DFT results

Crystal; Symmetry; System; Theory; Remark; Result
YAB (YAl3(BO3)4); -; point defect Be_B, site 9e at 0.56 0 0.5; r²SCAN with HSE06 band edges; further charges may be stable; "N_unpaired (q = 0) 1; N_unpaired (q = -1) 0.00"
Sr2Mn2O5; Pbam; (110) surface, ending in MnO over Sr, from the bulk band edges; r²SCAN+U; -; EA 2.52 eV